Ta2N [No. 162], Ar_{i}, at 1 bar Ar, assuming no compound formation | PBEsol on rescaled r²SCAN geometries (remark: not checked against measurements; the lowest interstitial has a host atom off its site, which may take a high barrier to reach; in the undisturbed crystal it would dissolve less, bind to vacancies more strongly and perhaps move faster) | log10 of the solubility in Ar atoms per host atom (100 °C): -163.4 | log10 of the solubility in Ar atoms per host atom (400 °C): -93.7 | log10 of the solubility in Ar atoms per host atom (800 °C): -61.4
RhSi [No. 62], Ar_{i}, Ar displaces one Si atom and takes its lattice site, in equilibrium with Ar at 1 bar, neglecting compound formation | RPBE on rescaled r²SCAN geometries (remark: not checked against measurements; the small cell strains the interstitial, raising its energy) | log10 of the solubility in Ar atoms per host atom (100 °C): -132.3 | log10 of the solubility in Ar atoms per host atom (400 °C): -76.5 | log10 of the solubility in Ar atoms per host atom (800 °C): -50.6